Computed values

one adsorbed Fe atom on an Cu(111) substrate was studied in transition-state theory on r2SCAN+rVV10 (remark: this method missed its lab check on barriers; only a scale, as the barrier is under 3 kT), where its rate per path of hopping in the easiest direction (25 °C) equals 2.6e+11 s⁻¹, its rate per path of hopping in the easiest direction (100 °C) equals 4e+11 s⁻¹, its rate per path of hopping in the easiest direction (250 °C) equals 6.5e+11 s⁻¹ and its rate per path of hopping in the easiest direction (400 °C) equals 8.5e+11 s⁻¹.